First-principles data

compound	symmetry	case	method	remark	result
non-polar orthorhombic (Pbcn) Hf0.75Zr0.25O2 with Mg on 3.12% of the cation sites and compensating vacancies on 1.56% of the O sites	-	stress-free, one quasi-random Hf23Zr8MgO63 cell	HSE06 on r²SCAN+rVV10 geometries	not checked against measurements	energy relative to the polar Pca21 phase 22.9 meV per formula unit
amorphous indium gallium zinc oxide with an atomic ratio of In:Ga:Zn = 1:2:1	-	In atom (bonded to 4 O; 3.83 Å from the defect) at an O vacancy holding one H (charge +1; as H on metal; the missing O was bonded to 1 In and 2 Ga; nearest metals Ga at 1.6 Å, Ga at 2.8 Å, In at 2.8 Å, In at 2.9 Å and Zn at 3.2 Å)	r²SCAN	not checked against measurements; a learned potential made the glass; without the cell's charged background, about 0.2 eV higher per unit of positive charge; with the core hole its sign may differ	initial-state In 1s binding-energy shift (relative to its element's mean in the defect-free film) -0.19 eV; initial-state In 1s binding-energy shift (relative to the same atom without the defect) 0.11 eV
reaction Ru(CH2CHCHCH2)(PhEt)* → Ru(CH2CHCHCH2)* + PhEt* on Ru(0001)	-	PhEt: ethylbenzene	harmonic transition-state theory on RPBE//rev-vdW-DF2	a bond is so stretched that an adsorbate may be little more than its pieces	log10 of the forward rate constant in s⁻¹ (200 °C) 8.0; log10 of the forward rate constant in s⁻¹ (300 °C) 8.8; log10 of the forward rate constant in s⁻¹ (400 °C) 9.3
bare AlN(10-10)	-	C atom (bonded to H and 2 C) of intact adsorbed hexafluoroacetylacetone (enol), coverage 1.08 per nm²	HSE06 ΔSCF on r²SCAN+rVV10 geometries	not checked against measurements; at best metastable, as a reacted form is lower	core-level C 1s binding-energy shift (relative to C bonded to H and 2 C in gaseous Hhfac) -2.15 eV
Cl adsorbed on clean ZrN(100), coverage 4.8 nm⁻²	-	0.84 nm² supercell	rev-vdW-DF2//r²SCAN+rVV10	-	work function 5.73 eV; change in work function from the unmodified surface 3.01 eV
reaction Zr(C2H5)CpCl2* + H* → ZrCpCl2* + C2H6* on Al-terminated D023-ZrAl3(110)	-	-	r²SCAN+rVV10//rev-vdW-DF2	the same calculation in rev-vdW-DF2 missed its lab check; a bond is so stretched that an adsorbate may be little more than its pieces; the barrier may be far too high, as the path may not begin at the reactant's lowest pose; the path may not begin at the reactant's pose	activation barrier from the separately adsorbed reactants 0.77 eV
α-cristobalite SiO2(101) with 4.9 single silanols per nm²	-	reaction In-O-H* + Zr(NMe2)4 → In-O-Zr(NMe2)3* + HNMe2 (next cycle's ligand exchange; following O-H* + InMe3 → O-InMe2* + CH4 and then O-InMe2* + H2O → O-InMe(OH)* + CH4 and then O-InMe(OH)* + H2O → O-In(OH)2* + CH4; the grafted In is bonded to one O and one OH of the surface), 1.63 nm² cell	transition-state theory on rev-vdW-DF2//r²SCAN+rVV10	r2SCAN+rVV10 missed its lab check on barriers; a barrierless path may exist; a lower path may exist; the products lie above the transition state; the starting surface has a lower form	log10 of the rate constant of crossing the barrier in s⁻¹ (from the adsorbed state, 100 °C) 6.9; log10 of the rate constant of crossing the barrier in s⁻¹ (from the adsorbed state, 200 °C) 7.9; log10 of the rate constant of crossing the barrier in s⁻¹ (from the adsorbed state, 300 °C) 8.5; log10 of the rate constant of crossing the barrier in s⁻¹ (from the adsorbed state, 400 °C) 9.0
amorphous In-Ga-Zn oxide (In:Ga:Zn = 2:3:1)	-	O atom (bonded to 1 In, 2 Ga and 1 Zn; 3.92 Å from the defect) at interstitial H (charge -1; as a hydroxyl; nearest metals Zn at 2.2 Å, In at 2.4 Å, In at 2.6 Å, In at 2.8 Å and Ga at 3.3 Å)	r²SCAN	not checked against measurements; a learned potential made the glass; metals trap two of the electrons, and in HSE06 such forms are almost never as stable as charge +1; without the cell's charged background, about 0.2 eV higher per unit of positive charge; with the core hole its sign may differ	initial-state O 1s binding-energy shift (relative to its element's mean in the defect-free film) 0.18 eV; initial-state O 1s binding-energy shift (relative to the same atom without the defect) 0.00 eV
bare, unpassivated (100) MgO	-	C atom (in C4F5; bonded to 2 C and F; C-C 1.37 to 1.40 Å, C-F 1.42 Å) of reacted hexafluorobutadiene (split into C4F5 (on Mg and O) and F (on Mg)), 0.71 nm⁻² coverage	r²SCAN+rVV10	other products may be lower	height above the adsorbate-free surface's top heavy atom 2.8 Å
MgZnO2 in space group Pmc2₁ with 1.56% F substitution on the O sublattice, 6.6×10²⁰ cm⁻³	-	ordered alloy, periodic array of neutral dopants, site beside 2 Mg and 2 Zn, at the undoped r2SCAN lattice, site symmetry m, no spin-orbit coupling	r²SCAN	not checked against measurements; another form is close in energy, and other methods may prefer it	Fermi level above the conduction band edge (undoped host with as many electrons in jellium) 0.754 eV
amorphous In-Ga-Zn oxide (In:Ga:Zn = 3:2:1)	-	In atom (neighbours O at 2.12, 2.14, 2.15 and 2.19 Å; H at 1.76 Å; nearest metal Ga at 3.15 Å; 1.76 Å from the defect) at interstitial H (charge -1; as H on metal; nearest metals In at 1.8 Å, Zn at 2.1 Å, Ga at 2.7 Å, Zn at 3.1 Å and Ga at 3.5 Å)	LAK on r²SCAN geometries	such values missed their lab check, which had only other elements; a learned potential made the glass; usually not the lowest form at this charge	quadrupole coupling C_Q of ¹¹⁵In -181 MHz; field-gradient asymmetry η 0.45
diffusion of the pair of substitutional Si and a vacancy on Ni sites along the Σ7 (321)[-111] symmetric tilt grain boundary in CsCl-type NiAl	-	-	PBEsol	not checked against measurements; the defect's lowest form includes an antisite, and might come apart	segregation energy from the same defect in bulk NiAl (negative if bound) -1.20 eV
reaction Ru(dmbd)(CO)3* → Ru(dmbd)(CO)2* + CO* on Al/Ru-terminated RuAl(110)	-	dmbd: 2,3-dimethylbutadiene	rev-vdW-DF2	this method missed its lab check	activation barrier from the adsorbed reactant 0.06 eV; energy of the transition state relative to the gas-phase reactant -2.98 eV
gallium dangling bond back-bonded to three nitrogen atoms near the interface of SiO2 on polar Al0.25Ga0.75N faces	-	0.6 Å into the Al0.25Ga0.75N from interface 1, the metal face, (0001), of Al0.25Ga0.75N against SiO2, total charge 0, reaction: among the atoms of Ga-H + HF, a step that breaks Ga-H and F-H and forms Al-F and H-H	HISS + transition-state theory with a kT/h prefactor	one path at one site in one model; a more direct path may be much lower; an end point may not be fully relaxed; not checked against measurements	log10 of the zero-point-corrected reverse rate per second (at 125 °C) 6.3; log10 of the zero-point-corrected reverse rate per second (at 400 °C) 9.3
HBr-mediated In–N bond scission in the InN model cluster In(OH)2(H2O)-NH2 in water	-	3 additional explicit water molecules, 1 M preassociated etchant, incoming ligand binds to the metal first	ωB97M-V/SMD//B3LYP-D4	this method missed its lab check; the change with temperature is unreliable; the metal has fewer neighbors than in many solids, so may react far more easily than its film; the metal may hold too few waters; ωB97M-V's barriers on metals are below measured ones	Gibbs energy barrier at 80 °C (largest rise from the reactants or any minimum reached first) 47.4 kJ/mol; log10 of the Eyring rate per bond in s⁻¹ (80 °C, 1 mol/L of preassociated etchant) 5.9
monoclinic zirconium dioxide	P21/c	Cl(O)-Hf(Zr) complex, charge +1, on the O site with 3 Zr at 2.05 to 2.16 Å, atom: O with 1 Hf at 2.03 Å and 3 Zr at 2.16 to 2.29 Å, 2.0 Å from the defect	HSE06 ΔSCF on r²SCAN geometries	such values missed their lab check	core-level O 1s binding-energy shift (relative to the same site in the perfect crystal) 0.62 eV; core-level O 1s binding-energy shift (relative to the mean over O's sites in the perfect crystal) 0.87 eV
clean Ge(100)-p(2×2) with buckled dimers	-	C atom (bonded to O and 2 Co) of intact adsorbed dicobalt hexacarbonyl tert-butylacetylene, 0.78 nm⁻² coverage	PBEsol ΔSCF on r²SCAN+rVV10 geometries	its lab check passed, but had no case like this; partly dissociated, with a bond stretched by over 18%; less sure, as electrons probably drifted into a level that the hole pulls down	core-level C 1s binding energy (from the vacuum level of the adsorbate-free surface, calibrated to one measured line) 291.38 eV
a free-standing (001) film of 2 cation layers cut from polar orthorhombic (Pca21) HfO2	-	polar axis c, with 2 H2O taken up on each face per 26 Å² cell	r²SCAN+rVV10	not checked against measurements; it may have no barrier to the lower form; only metastable	effective coordination number in cation layer 1 (counted from the polarization's positive face) 6.6; effective coordination number in cation layer 2 (counted from the polarization's positive face) 7.5
SrO-ended tetragonal SrTiO3(001) after HF adsorption at 2.5 per nm² on the bare surface	-	1.21 nm² supercell	r²SCAN+rVV10	-	shift of the vacuum level from the unmodified surface (against the potential deep in the slab) 1.62 eV
Cl-Si(100) surface (2×1, 1 Cl on each dimer atom)	-	etch step (*Si)SiCl3 + H2O(g) → *SiH + SiCl3(OH)(g) (H2O breaking the last Si-Si back bond; once the site has reacted with 2 Cl2), cell area 1.18 nm²	r²SCAN+rVV10	includes the strain of a crowded layer; may include the relief of strain in an etched pit	zero-point correction to the reaction energy (from the separated reactants to the separated products) 0.00 eV
amorphous indium gallium oxide with an atomic In:Ga ratio of 2:1	-	In atom (bonded to 6 O; 2.93 Å from the defect) at interstitial H (charge -1; as H on metal; nearest metals In at 1.7 Å, In at 2.7 Å, In at 2.9 Å, In at 3.3 Å and In at 3.4 Å)	r²SCAN	not checked against measurements; a learned potential made the glass; usually not the lowest form at this charge; includes a lasting rearrangement of the glass; without the cell's charged background, about 0.2 eV higher per unit of positive charge; with the core hole its sign may differ	initial-state In 1s binding-energy shift (relative to its element's mean in the defect-free film) 0.09 eV; initial-state In 1s binding-energy shift (relative to the same atom without the defect) 0.05 eV
gaseous Te(OiPr)2	-	name: diisopropoxotellurium	ωB97X-D3(BJ)	-	Te-O distance (center to ligand) 1.936 Å; O-Te-O angle 101 degrees
(0001)-oriented hexagonal La2O3 with a hydroxylated surface (OH coverage: 10.0 nm⁻²)	-	band of the O-H stretch of weakly hydrogen-bonded OH bonded to three La (the lower in wavenumber of 2 such; one mode per cell) at the reacting site before the step O-H* + O-HfCl3* → (O)2HfCl2* + HCl (earlier: HfCl4 binds at O-H and loses Cl as HCl), 1.2 nm² surface cell	PBEsol	not checked against measurements; one of several forms of this termination; rough, from few k-points	infrared intensity (per cell, summed over both in-plane directions) 280 km/mol
CH3CHOH adsorbed on Mo(110) precovered with 1.1 PhMe per nm²	-	supercell area of 1.75 nm²	rev-vdW-DF2	-	O-H bond length within the adsorbate 0.98 Å
amorphous indium gallium zinc oxide with an atomic ratio of In:Ga:Zn = 4:1:1	-	In atom (bonded to 6 O; 3.70 Å from the defect) at interstitial H (charge -1; as H on metal; nearest metals Zn at 1.6 Å, In at 1.9 Å, Ga at 2.8 Å, In at 2.9 Å and Ga at 3.0 Å)	HSE06 on r²SCAN geometries	such values missed their lab check, which had only other elements; a learned potential made the glass; usually not the lowest form at this charge; includes a lasting rearrangement of the glass; the sign means little, as η is near 1	quadrupole coupling C_Q of ¹¹⁵In -114 MHz
ordered In0.25Al0.75P	P-43m	Co(Al) defect, ordered alloy	r²SCAN	this charge state isn't settled	distance from the Co atom to its nearest neighbour, P (charge 0) 2.26 Å; displacement of the Co atom from the lattice site (charge 0) 0.00 Å
product-side complex on the gas-phase ligand-exchange pathway from WBr5 + AlH(CH3)2 to WHBr4 + Al(CH3)2Br	-	total electron spin 1/2	ωB97M-V//ωB97X-D3(BJ)	not checked against measurements; strong spin-orbit coupling is left out	enthalpy at 298 K relative to the separated reactants -188.7 kJ/mol
cubic gallium(III) arsenide	-	Sn(Ga)-V(Ga) complex, charge 0, spin 1, about Cs symmetry, nucleus: As with 4 Ga at 2.45 to 2.48 Å, 6.84 Å from the atom with the most spin, mean of 2 alike	r²SCAN on HSE06 geometries	probably depends on the cell's size; the isotropic part lacks core polarization; in a test radical the isotropic part was over 25% off the all-electron value	isotropic ⁷⁵As hyperfine coupling a 9.07 MHz; axial ⁷⁵As hyperfine coupling b (A∥ = a + 2b) 8.55 MHz
a-InGaZnO4 (cooling rate 270 K/ps)	-	In atom (bonded to 5 O; 3.90 Å from the defect) at an O vacancy with one H 2.1 Å away (charge -1; as H on metal; the missing O was bonded to 1 Ga and 3 Zn; the metals nearest to the vacant site are Ga at 1.7 Å, Zn at 1.8 Å, Zn at 2.0 Å, Zn at 2.6 Å and Zn at 2.7 Å)	r²SCAN	not checked against measurements; a learned potential made the glass; it may ionize in a larger cell; metals trap two of the electrons, and in HSE06 such forms are almost never as stable as charge +1; includes a lasting rearrangement of the glass; without the cell's charged background, about 0.2 eV higher per unit of positive charge; with the core hole its sign may differ	initial-state In 1s binding-energy shift (relative to its element's mean in the defect-free film) -0.27 eV; initial-state In 1s binding-energy shift (relative to the same atom without the defect) -0.38 eV
FeAl (iron monoaluminide)	Pm-3m	cleavage on the (211) plane, cleavage across an interplanar gap of 1.16 Å, exposing Fe and Al atoms on each side	r²SCAN	a lower, probably false magnetic state was set aside	rigid separation energy (at a rigid opening of 1.4 Å) 4.235 J/m²; rigid separation energy (at a rigid opening of 1.9 Å) 5.140 J/m²; rigid separation energy (at a rigid opening of 2.6 Å) 5.760 J/m²; rigid separation energy (at a rigid opening of 3.6 Å) 6.057 J/m²; rigid separation energy (rigidly separated, far apart) 6.153 J/m²
gas-phase ion-pair formation e⁻ + YCp2(SiH3) → YCp(SiH3)⁺ + Cp⁻ + e⁻	-	-	ωB97M-V//ωB97X-D3(BJ)	not checked against measurements	thermochemical threshold energy at 0 K 8.48 eV
bare Ir(111)	-	ordered monolayer of the phosphonic acid C11H26NO3P (R-PO(OH)2 → RPO3H* + ½ H2, R = 11-aminoundecyl), 3.93 molecules per nm², 1 per cell	rev-vdW-DF2	this kind of calculation missed its lab check; such changes were mostly too negative	change in work function on coating -3.07 eV